First-principles data

Hg4 Se5 Te1 Zn2 (P3m1) by SOGGA => softest optical mode frequency at q = 0 (negative if unstable) 16.25 1/cm
ZnV2O6 (Amm2) by LDA (remark: doubtful) => hole effective mass mh* harmonically averaged over directions 1.681 mₑ